compound, space group, method, clamped-ion permittivity ε∞ computed with the r2SCAN functional
NaTl2InF6, Fm-3m, DFT (r2SCAN), 2.85
orthorhombic Y(OH)F2·H2O, Pnma, DFT (r2SCAN), 2.59